Calculated properties

| Crystal | Case | Theory | Remark | Distance from the film's outermost cations to the electrode's first plane [Å] | Buckling of the electrode's first plane [Å] | Bader charge of the nearer half of the electrode [e/nm²] | Mean Bader charge of the film's outermost O [e] | Greatest height of the film's O beyond its outermost cations [Å] |
|---|---|---|---|---|---|---|---|---|
| a shorted capacitor of polar (Pca21) Hf0.5Zr0.5O2 (111) between Rh(111) electrodes | 6 cation planes thick, ordered alloy, fcc Rh strained to fit the film, abrupt single-domain model, polarization counted from cubic fluorite, with 1/2 O added for each outermost cation at its top interface, polarized toward the top interface, at the interface that the polarization points toward | r2SCAN+rVV10 | not checked against measurements; the film reconstructed here | 2.93 | 0.23 | 2.55 | -1.20 | 1.34 |